Simulation summary

[r²SCAN] Co5CuTi6 (#65), +2% biaxial strain in the (100) plane, other dimensions held: density of states within about 0.4 eV of the Fermi level = 0.695 states/eV per atom, spin polarisation near the Fermi level = 42.54 %, largest spin moment on one atom = 1.512 μB, energy relative to the unstrained cell = 11.64 meV/atom, mean in-plane stress, positive in tension = 6.585 GPa